PbGaBrCl$_{4}$ (C2/m, #12); r2SCAN+rVV10; m$_{h}$* (2° from c): 1.3 mₑ; m$_{h}$* along b: 1.6 mₑ; m$_{h}$ at 2° to the (100) plane normal: 10 mₑ
Mg$_{2}$ZrO$_{4}$ (C2/m, #12); r²SCAN; m$_{h}$ at 29° to the (100) plane normal: 0.56 mₑ; m$_{h}$* along b: 2.0 mₑ; m$_{h}$* (29° from c): 8.5 mₑ
NaMn$_{2}$MoF$_{8}$ (Cmmm, #65); r2SCAN+U; effective mass of holes in the c direction: 1.4 mₑ; m$_{h}$* along a: 33 mₑ
ordered Mg$_{0.5}$Hg$_{0.5}$S (Cm, #8); r²SCAN; hole effective mass at 10° from the normal to the ab plane: 1.0 mₑ; m$_{h}$* along b: 1.4 mₑ; m* of holes at 10° from the a-axis: 3.2 mₑ
Rb$_{4}$KReO$_{6}$ (C2/m, #12); r²SCAN; hole effective mass at 5° from [10$\bar{1}$]: 6.3 mₑ; hole effective mass at 7° from [101]: 11 mₑ; m$_{h}$* along b: 14 mₑ
CaLaMgAl$_{2}$Si$_{3}$O$_{12}$(OH) (P2$_{1}$/m, #11); r²SCAN; m$_{h}$* along b: 7.2 mₑ; m* of holes at 12° from the a-axis: 23 mₑ
triclinic Ca$_{2}$P$_{2}$O$_{7}$·2H$_{2}$O; r²SCAN; m$_{h}$ at 15° to the (100) plane normal: 5.5 mₑ; m$_{h}$* (22° from c): 11 mₑ
Ca$_{2}$TiSnSi$_{2}$O$_{10}$ (P$\bar{1}$, #2); r²SCAN; hole effective mass at 6° from [110]: 2.8 mₑ; hole effective mass at 5° from the normal to the ab plane: 4.7 mₑ; hole effective mass at 3° from [1$\bar{1}$0]: 16 mₑ
Er(ClO$_{4}$)$_{3}$ (P6$_{3}$/m, #176); r²SCAN; effective hole mass parallel to the ab plane: 31 mₑ; effective mass of holes in the c direction: 3.3 mₑ
GdDyH2I4 (P-6m2); r2SCAN+rVV10; effective hole mass parallel to the ab plane: 1.4 mₑ; effective mass of holes in the c direction: 0.94 mₑ
Li$_{3}$YS$_{3}$ (R$\bar{3}$, #148); r²SCAN; effective hole mass parallel to the ab plane: 2.3 mₑ; effective mass of holes in the c direction: 0.43 mₑ
ZnFe2(AsO4)2(OH)2 (P21/c); r2SCAN+U; m$_{h}$* (10° from c): 4.9 mₑ; m$_{h}$* along b: 9.8 mₑ; m$_{h}$ at 10° to the (100) plane normal: 17 mₑ
AuScSnS$_{3}$ (Pnma, #62); r²SCAN; m$_{h}$* along a: 0.29 mₑ; effective mass of holes in the c direction: 1.2 mₑ; m$_{h}$* along b: 1.3 mₑ
RbTl$_{2}$MoF$_{6}$ (P2$_{1}$/c, #14); r2SCAN+U; m$_{h}$* along b: 17 mₑ; hole effective mass at 12° from the normal to the ab plane: 32 mₑ; m* of holes at 12° from the a-axis: 48 mₑ
Na$_{3}$BiCr$_{2}$S$_{6}$ (C2/m, #12); r²SCAN; m$_{h}$ at 7° to the (100) plane normal: 2.0 mₑ; m$_{h}$* (7° from c): 3.9 mₑ; m$_{h}$* along b: 4.5 mₑ
MgCd$_{2}$ZnTe$_{4}$ (I$\bar{4}$, #82); r2SCAN+rVV10; effective hole mass parallel to the ab plane: 0.66 mₑ; effective mass of holes in the c direction: 0.66 mₑ